Calculated properties

Task: estimate the PBE result for ZrWTe8 in P422.
Answer: density of states within about 0.4 eV of the Fermi level 0.328 states/eV per atom

Q: What does r²SCAN give for a neutral Tl-on-Pd antisite (12-fold site) in Pd5TlAs in P4/mmm (28-atom cell)?
A: The density of states within about 0.4 eV of the Fermi level is 0.289 states/eV per atom.

Task: estimate the PBEsol result for HfZr3C2N2 in Cmmm.
Answer: density of states within about 0.4 eV of the Fermi level 0.255 states/eV per atom

Task: estimate the LDA (VWN) result for Hf3TiSi2Ge2 in Fmmm.
Answer: density of states within about 0.4 eV of the Fermi level 0.534 states/eV per atom

Task: estimate the PBE result for Sn2SiGe3 in P3m1.
Answer: density of states within about 0.4 eV of the Fermi level 0.085 states/eV per atom

Q: What does WC give for AuCd in R-3m?
A: The density of states within about 0.4 eV of the Fermi level is 0.307 states/eV per atom.

Task: estimate the PBEsol result for the point defect Pd_Ni (site 2 of 2) in Fe2CoNi3B6 in Amm2 (1 in 6).
Answer: density of states within about 0.4 eV of the Fermi level 0.491 states/eV per atom, spin polarisation near the Fermi level -12.65 %, net spin moment of the cell 4.546 μB and largest spin moment on one atom 1.035 μB

Task: estimate the PBEsol result for the point defect Al_Ge (next to 1 Ge and 3 Sn) in Ge3Sn in P3m1 (1 in 27).
Answer: density of states within about 0.4 eV of the Fermi level 0.137 states/eV per atom

Task: estimate the PBE+D3(BJ) result for a neutral Au vacancy (12-fold site) in Au5Cd8 in I-43m (26-atom cell) (remark: doubtful).
Answer: density of states within about 0.4 eV of the Fermi level 0.291 states/eV per atom

Q: What does r²SCAN give for the point defect As_N (site 3 of 3) in Ti3CN2 in P-1 (1 in 12)?
A: The density of states within about 0.4 eV of the Fermi level is 0.348 states/eV per atom.

Q: What does LDA give for the point defect Zr_Nb (6-fold site) in Nb4InC3 in P63/mmc (4.17% Zr)?
A: The density of states within about 0.4 eV of the Fermi level is 0.258 states/eV per atom.

Q: What does PBEsol give for the point defect S_Se (3-fold site) in Mo6TlSe8 in R-3 (1 in 16)?
A: The density of states within about 0.4 eV of the Fermi level is 0.530 states/eV per atom.

Q: What does PBE+D3(BJ) give for In in Fm-3m (remark: doubtful)?
A: The density of states within about 0.4 eV of the Fermi level is 0.490 states/eV per atom.

Q: What does PBEsol give for a neutral S-on-Cu antisite in CuGaS2 in P4/mmm (32-atom cell)?
A: The density of states within about 0.4 eV of the Fermi level is 0.319 states/eV per atom.

Task: estimate the GFN1-xTB (tight binding) result for a two-dimensional structure of Nb3SnSe8.
Answer: density of states within about 0.4 eV of the Fermi level 0.897 states/eV per atom

Q: What does PBE give for Fe5Rh4Co in P4/m (remark: doubtful: the average over energy may be far from the value at the Fermi level itself, and can even change the other way)?
A: The density of states within about 0.4 eV of the Fermi level is 0.938 states/eV per atom and the spin polarisation near the Fermi level is -59.49 %.